## OH-terminated α-cristobalite SiO2(101) with 4.9 single Si-OH groups per nm², band of the bend of CH bonded to two C and Ru (mixed with the Si-O stretch of OH bonded to Ru and Si; the 5th highest in wavenumber of 5 such; 7 modes per cell) at the reacting site before the step O-Ru(C5H5)* + H2O → O-Ru(OH)* + CpH (earlier: RuCp2 binds at O-H and loses Cp as CpH), cell area 1.6 nm²
PBEsol results
remark: not checked against measurements
infrared intensity (per cell, field normal to the surface): 87 km/mol